Simulation summary

## 4H-SiC in P63mc, Cr on Si's site, 4H polytype, charge -1, spin 3/2, on the quasi-cubic site of Si, about Cs symmetry, nucleus: C with 3 Si at 1.82 to 1.85 Å and 1 Cr at 2.03 Å, 2.03 Å from the atom with the most spin
DD-PBE0 on HSE06 geometries results
isotropic HFCC for ¹³C: -9.89 MHz
b(¹³C) (where A∥ = a + 2b): 1.44 MHz
spin density integrated over the atom's Voronoi cell: 0.013 electrons